Calculated properties

incoming O atom adsorbed on Ru(0001) with 5.9 O per nm² already on the surface, 1.02 nm² surface supercell by optB88-vdW//rev-vdW-DF2 (remark: the same calculation in rev-vdW-DF2 missed its lab check on clean surfaces) → ΔE_form (ref. H2O(g) and H2(g)) 0.01 eV, E_ads − E_ads(clean surface), positive if weaker 0.69 eV
COOH adsorbed on Ir(111) precovered with 1.9 (MeCp) per nm², 1.61 nm² cell by RPBE//rev-vdW-DF2 (remark: the same calculation in rev-vdW-DF2 missed its lab check on clean surfaces) → formation energy w.r.t. H2O(g) + CH4(g) + H2(g) 2.11 eV
CH3CO on Si-terminated CoSi2(111) by optB88-vdW//rev-vdW-DF2 (remark: the same calculation in rev-vdW-DF2 missed its lab check) → formation energy w.r.t. CH4(g) + H2O(g) + H2(g) 1.61 eV
SiH2N(C(CH3)(NCH3))(CH3) adsorbed on Si-terminated IrSi(011) (axes b < a < c) by r2SCAN+rVV10//rev-vdW-DF2 (remark: the same calculation in rev-vdW-DF2 missed its lab check) → reaction energy of formation from gaseous CH4, NH3, SiH4 and H2 1.25 eV
CF3C(O)CC(CF3)O on Rh(111) by r2SCAN+rVV10//rev-vdW-DF2 (remark: the same calculation in rev-vdW-DF2 missed its lab check; the slab's lower magnetic state isn't used) → reaction energy of formation from gaseous H2O, CH4, HF and H2 9.41 eV
interstitial O2 molecule in 10:1:1 amorphous In-Ga-Zn oxide (ratio In:Ga:Zn), at a site beside a void where it rests at charge 0 as a triplet O2 molecule, with O bonded to In at 2.61 Å, and O bonded to Zn at 2.40 Å, Fermi level at the conduction band minimum, against O2 gas by r²SCAN (remark: a learned potential made the glass; not checked against measurements, and a related check on crystals missed; without dispersion; one site in one model) → defect formation energy, q = 0 1.15 eV, defect formation energy, q = -1 0.78 eV
SiHF on Mo(321) by optB88-vdW//rev-vdW-DF2 (remark: the same calculation in rev-vdW-DF2 missed its lab check) → formation energy w.r.t. HF(g) + SiH4(g) + H2(g) -3.17 eV
one added water molecule (whole or as two hydroxyls) in amorphous In-Ga-Zn oxide (In:Ga:Zn = 1:2:1), at a site beside a void where it rests at charge 0 as two hydroxyls, with O bonded to In at 2.12 Å, In at 2.13 Å, and O bonded to Ga at 1.92 Å, Ga at 1.99 Å, Fermi level at the conduction band minimum, against water vapour by HISS (remark: a learned potential made the glass; not checked against measurements, and a related check on crystals missed; without dispersion; one site in one model; includes a lasting rearrangement of the glass) → defect formation energy, q = 0 -1.38 eV